Simulation summary

When monoclinic Ca3Zn2Ge4 in C2/m is calculated with r2SCAN+SOC, the density of states within about 0.2 eV of the Fermi energy is 0.182 states/eV per atom.

We ran PBEsol on hexagonal La3RhPt2Sn3 (10-10) in P-62m (6.6 Å film) and found that its density of states within about 0.2 eV of the Fermi energy is 0.785 states/eV per atom.